{"compound": "isolated neutral Te–Hf diatomic system", "system": "spin-polarized (unrestricted), lowest state found", "method": "scalar-relativistic r2SCAN", "⟨S**2⟩ at r = 1.5 Å": 2.47, "⟨S**2⟩ at r = 1.6 Å": 2.01, "⟨S**2⟩ at r = 1.8 Å": 0.74, "⟨S**2⟩ at r = 2 Å": 0.66, "⟨S**2⟩ at r = 2.2 Å": 0.66, "⟨S**2⟩ at r = 2.4 Å": 0.69}